rutile stannic oxide, pair made of substitutional Ta on the Sn site and substitutional Zn on the Sn site, charge 0, spin 1/2, about Cs symmetry, nucleus: Sn with 6 O at 2.00 to 2.17 Å, 2.17 Å from the atom with the most spin
functional: HSE06
remark: the isotropic part lacks core polarization
principal ¹¹⁹Sn hyperfine value (smallest in size): 107 MHz
principal ¹¹⁹Sn hyperfine value (middle in size): 113 MHz
principal ¹¹⁹Sn hyperfine value (largest in size): 129 MHz